Simulation summary

With optB88-vdW, we obtain for cubic Cu3Si (space group #221) (with the lattice vectors of Cu3Ge) a lowest ω_opt(Γ) (< 0 if imaginary) of 100.2 1/cm.

Calculations on tetragonal SnGa2ZnAs4 (space group #121) (with the lattice vectors of CdGa2SnAs4) with DFT-r2SCAN yield a calculated lowest direct band-gap energy E_dir of 0.225 eV.